When a ZnBeSe2(110) slab [I-42d, no. 122] is calculated with the study of adsorption in HSE06+D4 (starting from r²SCAN+rVV10's structures), the ΔE_O* (HSE06+D4) is 1.41 eV, the ΔE_S* (HSE06+D4) is 0.60 eV and the E_ads(O) − E_ads(S) (HSE06+D4) is 0.805 eV.
When beta-NiUO4 is calculated with r²SCAN+U+rVV10, the rigidity modulus is 64 GPa and the elastic modulus is 167 GPa.
When LiSnN [P63mc] is calculated with HSE06+D3, the volume per atom is 14.0 Å³ per atom.
We ran r²SCAN+rVV10 on Ag2GeTeS2 [Imm2] and found that its calculated E_gap is 0.40 eV.
When a ZrTiIr(010) slab [Pnma, no. 62] is calculated with r2SCAN, the workfunction is 4.05 eV.
When NaSmTe2 [R-3m, no. 166] (elements: metals) is calculated with r2SCAN, the formation energy E_f of the most favorable swap defect between two different elements is 0.88 eV.
When BaMn2Si2O7 [C2/c, no. 15] is calculated with r²SCAN+U, the total magnetic moment per atom is 0.00 μB per atom.
We ran r2SCAN on a ZrNb5C5(201) slab [C2/m, no. 12] and found that its surface energy σ is 2.32 J/m².